First-principles data

Compound; System; Method; Remark; Thermochemical threshold energy at 0 K [eV]
H⁻ formation from gaseous InH3(NH3) by electron-induced ion-pair dissociation, leaving InH2(NH3)⁺; -; B2GP-PLYP-D3(BJ)//ωB97X-D3(BJ); not checked against measurements; 8.14
the gas-phase dissociative electron attachment e⁻ + SiF3(NEt2) → SiF3⁻ + NEt2; -; B2GP-PLYP-D3(BJ)//ωB97X-D3(BJ); not checked against measurements; 2.19
reaction SnF(OH)(g) + e⁻ → Sn(OH)⁺(g) + F(g) + 2e⁻; -; ωB97M-V//ωB97X-D3(BJ); not checked against measurements; 12.00
the gas-phase dissociative ionization e⁻ + Ir(hfac)(C2H4)2 → Ir(hfac)(C2H4) + C2H4⁺ + 2 e⁻; hfac: hexafluoroacetylacetonato; r2SCAN-D4//ωB97X-D3(BJ); not checked against measurements; 12.64
gas-phase ion-pair formation e⁻ + Ge(vinyl)4 → Ge(vinyl)3⁺ + C2H3⁻ + e⁻; -; ωB97M-V//ωB97X-D3(BJ); not checked against measurements; 9.04
the gas-phase dissociative ionization e⁻ + SBr → S⁺ + Br + 2 e⁻; -; ωB97M-V//ωB97X-D3(BJ); not checked against measurements; 12.88
the gas-phase dissociative electron attachment e⁻ + CHClBrI → CHClBr⁻ + I; -; r2SCAN-D4//ωB97X-D3(BJ); not checked against measurements; 0.34
the gas-phase dissociative ionization e⁻ + Ru(CO)(N2) → Ru(N2)⁺ + CO + 2 e⁻; -; PBE0-D3(BJ)//ωB97X-D3(BJ); not checked against measurements; 9.53
dissociative electron capture by CoF2(NH2) in the gas phase giving CoF2 + NH2⁻; -; B2GP-PLYP-D3(BJ)//ωB97X-D3(BJ); not checked against measurements; 0.75
the gas-phase dissociative electron attachment e⁻ + Hf(NH2)3 → Hf(NH2)2⁻ + NH2; -; B2GP-PLYP-D3(BJ)//ωB97X-D3(BJ); not checked against measurements; 4.22
reaction AlHCl2(g) + e⁻ → AlCl2⁺(g) + H(g) + 2e⁻; -; PBE0-D3(BJ)//ωB97X-D3(BJ); not checked against measurements; 11.29
the gas-phase dissociative electron attachment e⁻ + SnFCl3 → SnFCl2 + Cl⁻; -; B2GP-PLYP-D3(BJ)//ωB97X-D3(BJ); not checked against measurements; -0.01
reaction RuF(NH2)(g) + e⁻ → Ru(NH2)⁻(g) + F(g); -; ωB97M-V//ωB97X-D3(BJ); "not checked against measurements; a ground state's spin is unsure; spin-contaminated"; 4.20
gas-phase dissociative ionization e⁻ + C4F10 → n-C4F9⁺ + F + 2 e⁻; parent molecule: decafluorobutane; ωB97M-V//ωB97X-D3(BJ); -; 14.16
gas-phase dissociative ionization e⁻ + BCl(OiPr) → BCl⁺ + OiPr + 2 e⁻; -; ωB97M-V//ωB97X-D3(BJ); not checked against measurements; 14.04
H⁻ formation from gaseous NHF2 by electron-induced ion-pair dissociation, leaving NF2⁺; -; CCSD(T)//ωB97X-D3(BJ); not checked against measurements; 13.97
gas-phase dissociative electron attachment e⁻ + SnCl3(NHMe) → SnCl2(NHMe) + Cl⁻; -; ωB97M-V//ωB97X-D3(BJ); not checked against measurements; -0.03
the gas-phase dissociative ionization e⁻ + SOF3 → SF3 + O⁺ + 2 e⁻; -; B2GP-PLYP-D3(BJ)//ωB97X-D3(BJ); not checked against measurements; 17.55
dissociative electron attachment to gas-phase InH2Br yielding Br⁻ and InH2; -; B2GP-PLYP-D3(BJ)//ωB97X-D3(BJ); not checked against measurements; 0.45
gas-phase dissociative electron attachment e⁻ + SiH2(tBu) → SiH(tBu)⁻ + H; -; B2GP-PLYP-D3(BJ)//ωB97X-D3(BJ); not checked against measurements; 2.02
the gas-phase dissociative electron attachment e⁻ + CHClBrI → CHClI⁻ + Br; -; B2GP-PLYP-D3(BJ)//ωB97X-D3(BJ); not checked against measurements; 0.88
gas-phase dissociative ionization e⁻ + AlMe(OH) → Al(OH)⁺ + CH3 + 2 e⁻; -; r2SCAN-D4//ωB97X-D3(BJ); not checked against measurements; 10.25
e + ZnF(OH) → OH + ZnF+ + 2e (dissociative ionization, gas phase); -; PBE0-D3(BJ)//ωB97X-D3(BJ); not checked against measurements; 13.47
the gas-phase ion-pair formation e⁻ + IrMe3 → IrMe2⁺ + CH3⁻ + e⁻; -; ωB97M-V//ωB97X-D3(BJ); "not checked against measurements; includes a large, rough spin-orbit shift"; 10.45
H⁻ formation from gaseous H2CN by electron-induced ion-pair dissociation, leaving HCN⁺; parent molecule: methaniminyl radical; CCSD(T)//ωB97X-D3(BJ); not checked against measurements; 13.89
dissociative electron attachment to gas-phase MoCl2(NH2) yielding Cl⁻ and MoCl(NH2); -; B2GP-PLYP-D3(BJ)//ωB97X-D3(BJ); not checked against measurements; 0.72
the gas-phase dissociative ionization e⁻ + CHCl=CHCl → CHClCCl⁺ + H + 2 e⁻; parent molecule: (Z)-1,2-dichloroethylene; PBE0-D3(BJ)//ωB97X-D3(BJ); -; 13.19
the gas-phase dissociative ionization e⁻ + HfCl(NH2) → Hf(NH2)⁺ + Cl + 2 e⁻; -; r2SCAN-D4//ωB97X-D3(BJ); "not checked against measurements; the spin-orbit correction may lower a closed shell slightly too much"; 11.52
the gas-phase dissociative ionization e⁻ + RuBr(CO)4 → RuBr(CO)3 + CO⁺ + 2 e⁻; -; r2SCAN-D4//ωB97X-D3(BJ); not checked against measurements; 15.16
gas-phase dissociative ionization e⁻ + MoCl2(NMe2) → MoCl(NMe2)⁺ + Cl + 2 e⁻; -; r2SCAN-D4//ωB97X-D3(BJ); not checked against measurements; 11.14
F⁺ fragment ion production via e⁻ + NbF5(C2H4) → NbF4(C2H4) + F⁺ + 2e⁻ in the gas phase; -; r2SCAN-D4//ωB97X-D3(BJ); not checked against measurements; 22.72
the gas-phase dissociative ionization e⁻ + HfCpH → HfCp⁺ + H + 2 e⁻; -; ωB97M-V//ωB97X-D3(BJ); "not checked against measurements; a ground state's spin is unsure; spin-contaminated; a structure keeps a stray imaginary mode"; 9.07